Calculated properties

Task: estimate the one-shot HSE06 on r2SCAN+rVV10 orbitals and geometries result for an isolated slab with 5 metal-atom layers built from bulk antipolar Pbca HfO2 in the (001) orientation (indices based on a 10.0 × 5.2 × 5.0 Å unit cell, bare surfaces) (remark: not checked against measurements; the k-mesh can miss a band edge).
Answer: ionisation energy (mean of both faces) 7.83 eV, electron affinity (mean of both faces) 2.63 eV and calculated band gap (counting any surface states) 5.2 eV

Task: estimate the one-shot HSE06 on r2SCAN+rVV10 orbitals and geometries result for an isolated slab with 8 metal-atom layers built from bulk P21/c Hf0.5Zr0.5O2 in the (-101) orientation (Hf and Zr on alternating planes, each surface covered with 3 H2O per 35 Å² cell) (remark: not checked against measurements; sensitive to the arrangement of H; the k-mesh can miss a band edge).
Answer: ionisation energy (mean of both faces) 7.13 eV, electron affinity (mean of both faces) 1.52 eV and calculated band gap (counting any surface states) 5.6 eV

Task: estimate the one-shot HSE06 on r2SCAN+rVV10 orbitals and geometries result for an isolated slab with 10 metal-atom layers built from bulk P21/c ZrO2 in the (-111) orientation (clean slab) (remark: not checked against measurements; the k-mesh can miss a band edge).
Answer: ionisation energy (mean of both faces) 7.60 eV, electron affinity (mean of both faces) 2.57 eV and calculated band gap (counting any surface states) 5.0 eV